DFT results

Within r²SCAN+rVV10, the reaction Si-N + NH3 → Si-NH2 + H-N of one molecule with one Si-N bond in amorphous SiN:H network in which H makes up 20% of the atoms (Si44N62H26 cell) (at one 1.79 Å bond picked for a low transition state and for a low product, with the attacked Si bonded to 1 H and 3 N, and the leaving N to 1 H and 2 Si at angles of 109° and 136° to the bond, in the product) (remark: the glass is a bond-switching model) is found to have a distance from the attacked Si to the leaving N of 2.62 Å, a distance from the attacked Si to the molecule's N of 1.71 Å, a distance from the molecule's N to the transferred H of 2.74 Å and a distance from the leaving N to the transferred H of 1.02 Å.
Within r²SCAN+rVV10, the reaction Si-N + NH3 → Si-NH2 + H-N of one molecule with one Si-N bond in amorphous SiOCN containing 11 atomic percent hydrogen (modeled as Si40O40N18C10H14) (at one 1.75 Å bond picked for a low transition state and for a low product, with the attacked Si bonded to 2 O and 2 N, and the leaving N to 3 Si at angles of 125° and 126° to the bond, with the molecule beside it, before it reacts) (remark: the glass is a bond-switching model) is found to have a distance from the attacked Si to the leaving N of 1.75 Å, a distance from the attacked Si to the molecule's N of 3.92 Å, a distance from the molecule's N to the transferred H of 1.02 Å and a distance from the leaving N to the transferred H of 3.18 Å.